Computed values

Formula & Space group & System & Functional & Result \\
\hline
tin zinc oxide Sn₅ZnO₆ & Cm & - & DFT-LDA & hole mass (harmonic mean over directions) 0.933 m_e \\
copper aluminum oxide CuAlO₂ & P3m1 & - & GGA-PBEsol & formation energy -1.65 eV per atom \\
gold copper oxide AuCu₇O₄ & P2/m & - & r2SCAN+rVV10 & calculated smallest direct gap 0.646 eV \\
Sb₂SSeTe & - & two-dimensional structure, +4.5% biaxial strain in its plane & GGA-PBE & lowest optical phonon at the zone centre (negative if imaginary) -29.62 cm⁻¹ \\
Ga₄Al₂SbPAs₄ & C2 & +1% biaxial strain in the (001) plane & HSE06@PBE & calculated band gap 1.23 eV \\
hafnium cobalt nickel silicide Hf₂CoNiSi₂ & R3m & -0.5% uniaxial strain along [0001] & GGA-PBEsol & lattice constant a 4.060 Å; lattice constant c 19.70 Å; density 9.399 g/cm³; mean distance to the nearest neighbour 2.458 Å; shortest distance from Ni to its first shell of neighbours 2.463 Å; longest distance from Ni to its first shell of neighbours 2.497 Å \\
scandium cobalt nickel silicide ScCoNiSi₃ & I4/mmm & - & GGA-PBE & formation energy -0.64 eV per atom \\
GeS₂ & Ibam & +2.4% biaxial strain in the (001) plane, other dimensions held & SCAN & calculated smallest direct gap 2.389 eV \\